Hf<sub>2</sub>TiNbO<sub>8</sub> (I-4m2, tetragonal) by DFT-PBEsol (remark: doubtful: it includes the strain energy of another functional's geometry) -> energy of mixing from HfNbO4 and HfTiO4 in the I41/amd structure -20.04 meV/atom
ScHfRu2 (P4/mmm) by DFT-PBE -> elastic Debye temperature 359.8 K